formula  space group  method  enthalpy of formation [eV/atom]
ordered Sn$_{0.375}$Si$_{0.125}$Ge$_{0.5}$  P3m1, #156  DFT (PBEsol)  0.1